According to ωB97X-D3(BJ), the oxidative addition [Ir(Me-amd)(CO)$_{2}$] + CH$_{3}$OH → [IrH(Me-amd)(CH$_{3}$O)(CO)$_{2}$] in the gas phase (Me-amd: N,N'-dimethylacetamidinate) (remark: a species has a lower, rearranged form) has a q(Ir) (Hirshfeld, product) of 0.26 e.